When the Ag_Zn–S_O pair in zinc monoxide (q = 0, S = 1/2, approximately C_3v symmetry) is calculated with DFT-HSE06, the N↑ − N↓ summed over all Ag atoms is 0.35 electrons, the N↑ − N↓ summed over all O atoms is 0.30 electrons, the N↑ − N↓ summed over all S atoms is 0.32 electrons and the N↑ − N↓ summed over all Zn atoms is 0.03 electrons.